First-principles data

## BaTi₁₈N₁₈(001) (space group P4/mmm)
r2SCAN results
surface energy: 0.37 J/m²